- CaGa3Al in I4mm: r2SCAN+rVV10+SOC formation energy per atom -0.38 eV/atom
- Mg4RhAg in P4/mmm: PET-OMAD-S (machine-learned potential) formation energy per atom -0.26 eV/atom
- ScRhPtPd in Pmmm: PBEsol formation energy per atom -0.82 eV/atom
- CdHgZn3S5 in R3m: PET-OMat-S+D3(BJ) (machine-learned potential) formation energy per atom -0.67 eV/atom